DFT results

| Formula | Case | Theory | Remark | Result |
|---|---|---|---|---|
| otherwise H-covered Si(001)-2×1, with its top three layers of Ge | reaction Cl* + H* → HCl(g) (recombinative desorption) with one atom from each of two neighbouring top atoms that aren't dimerised (GeH-Cl and GeH-H), cell cross-section 2.36 nm² parallel to the surface | transition-state theory on HSE06-D3(BJ)//r2SCAN+rVV10 with a ωB97M-V cluster correction | r2SCAN+rVV10 missed its lab check on barriers; a lower path may exist | common logarithm of the reaction rate constant over the barrier (s⁻¹) at T = 400 °C -2.9; common logarithm of the reaction rate constant over the barrier (s⁻¹) at T = 600 °C 0.8; common logarithm of the reaction rate constant over the barrier (s⁻¹) at T = 800 °C 3.2; common logarithm of the reaction rate constant over the barrier (s⁻¹) at T = 1000 °C 4.8 |
| gaseous HfH2F2 | name: difluorodihydridohafnium | ωB97M-V//ωB97X-D3(BJ) | not checked against measurements | ionisation energy (vertical) 11.42 eV; IE_ad (rearranged cation structure) 9.42 eV; vertical electron affinity 0.15 eV; AEA 0.31 eV; VDE of the anion 1.02 eV |
| isolated system of one neutral manganese atom and one neutral niobium atom | lowest-energy state found, separate α and β spatial orbitals | scalar-relativistic MP2 | unlike r2SCAN's | net unpaired electron count at an internuclear distance of 0.4 Å 0.00 |
| gaseous Ru(Me-amd) | name: (N,N'-dimethylacetamidinato)ruthenium | ωB97M-V without VV10//ωB97X-D3(BJ) | a ground state's spin is unsure | electric dipole moment 0.09 D |
| AlHBr* on γ-TiAl(110) with Al termination | - | RPBE//rev-vdW-DF2 | the same calculation in rev-vdW-DF2 missed its lab check; some starts fell apart, so it may be short-lived | formation energy from bulk Al and gaseous HBr -1.71 eV |
| amorphous InGaO_x (In/Ga = 1/1) | O atom (of a hydroxyl; neighbours Ga at 1.95 Å (which has 5 O), In at 2.09 Å (6 O), In at 2.49 Å (6 O); H at 0.971 Å; 0.97 Å from the defect) at interstitial H (charge +1; as a hydroxyl; nearest metals Ga at 2.5 Å, Ga at 2.6 Å, In at 2.7 Å, In at 3.0 Å and In at 3.0 Å) | HSE06 on r2SCAN geometries | such values missed their lab check; a learned potential made the glass | C_Q (e²qQ/h) of ¹⁷O -6.73 MHz; quadrupolar asymmetry parameter ηQ 0.67 |
| the gas-phase reaction Mn(MeCp)(CO)3 + NH3 → Mn(NH2)(CO)3 + MeCpH | - | transition-state theory on ωB97M-V//PBE0-D3(BJ) | not checked against measurements; the saddle lies below the separated products; the barrier from the reactants' complex may be much higher | base-10 logarithm of the per-molecule reaction rate in s⁻¹ at 200 °C and p(co-reactant) = 100 Pa -23.6; base-10 logarithm of the per-molecule reaction rate in s⁻¹ at 300 °C and p(co-reactant) = 100 Pa -19.0; base-10 logarithm of the per-molecule reaction rate in s⁻¹ at 400 °C and p(co-reactant) = 100 Pa -15.8 |
| monoclinic HfO2 | F_i center, net spin moment: 1 μB for charge 0, 0 μB for charge -1, metastable defect configuration for charge -1 | r2SCAN | such energies were too low in their lab check | vertical emission energy for radiative electron capture at charge state 0 1.88 eV |
| gas-phase dissociative electron attachment e⁻ + Si(O)Me → SiO⁻ + CH3 | - | PBE0-D3(BJ)//ωB97X-D3(BJ) | not checked against measurements | 0 K thermochemical limit for the reaction 0.89 eV |
| amorphous InGaZnO4 with 6.9 OH per nm² | F atom (in F6Mo; bonded to Mo, and to In of the surface; one of 2 alike) of reacted MoF6 (turned into F6MoO (with O from the slab, on In and Zn)), coverage 0.86 per nm² | r2SCAN on r2SCAN+rVV10 geometries | one small patch, and a learned potential made the glass; the surface is metastable, as it has a lower form; other products may be lower | Bader effective charge of fluorine in the ground state -0.75 e; Bader charge on core-ionised F, counting the hole's positive charge -0.04 e; adsorbate's uptake of Bader electrons in response to core ionisation (overstates the charge transfer) 0.27; range of initial-state F 1s core-level shifts among like atoms (max − min) 0.30 eV |
| m-ZrO2 | Os_Zr center, spin magnetic moments of 2 and 1 μB in charge states 0 and -1, respectively | r2SCAN | such energies were too low in their lab check | vertical emission energy for radiative electron capture at charge state 0 0.55 eV; vertical optical transition energy for electron ionization at q = -1 2.02 eV |
| RhCl(PF3)2* fragmentation step giving RhCl(PF3)* + PF3* on a RhAl(110) slab with an Al/Rh mixed termination | - | optB88-vdW//rev-vdW-DF2 | the same calculation in rev-vdW-DF2 missed its lab check; it probably has a faster way to split; only an estimate, as no saddle converged | intrinsic activation energy of the surface step, from the adsorbed reactant 0.57 eV; transition-state energy relative to the gas-phase reactant -2.57 eV |
| gas-phase reaction PH2(NCO)⁻ (weakly bound complex) → PH(NCO)⁻ + H | - | ωB97M-V//ωB97X-D3(BJ) | not checked against measurements | dissociation energy at 0 K 1.91 eV |
| the gas-phase ion-pair formation e⁻ + CFBrI2 → CFBrI⁺ + I⁻ + e⁻ | - | PBE0-D3(BJ)//ωB97X-D3(BJ) | not checked against measurements | 0 K thermochemical limit for the reaction 6.64 eV |
| polar orthorhombic (Pca21) ZrO2 with Si on 6.25% of the cation sites and uncompensated vacancies on 1.56% of the O sites | stress-free, one quasi-random Zr30Si2O63 cell, uniform polarization reversal with oxygen crossing the cation planes, through Pbcm | r2SCAN+rVV10 | not checked against measurements | ferroelectric switching energy barrier 155.5 meV per formula unit; energy offset of the reversed-polarization state from the starting state, without dopant migration 19.3 meV per formula unit; Ps = ΔP/2 along the c axis 76.5 μC cm⁻² |
| (10-19) symmetric tilt grain boundary about the [1-210] axis in hcp Ru | - | r2SCAN + Landauer transport | this method missed its lab check; may not be converged | resistance–area product (RA) 0.715 fΩ m²; mean reflection coefficient for electrons 55.1 %; conductance per area from the Landauer formula 0.7704 ×10¹⁵ S/m² |